Simulation summary

Mg3Sc4Cu (space group P4/mmm, No. 123)
functional: r2SCAN
density of states within about 0.2 eV of the Fermi level: 0.913 states/eV per atom